DFT results

1. amorphous InGaZnO4, Ga atom (bonded to 4 O; 2.66 Å from the defect) at interstitial H (charge -1; as a hydroxyl; nearest metals Ga at 2.2 Å, Zn at 2.3 Å, Ga at 2.7 Å, Ga at 2.7 Å and In at 3.0 Å): HSE06 on r²SCAN geometries (remark: such values missed their lab check; a learned potential made the glass; metals trap two of the electrons, and in HSE06 such forms are almost never as stable as charge +1) ⁷¹Ga NMR quadrupolar coupling parameter C_Q 15.1 MHz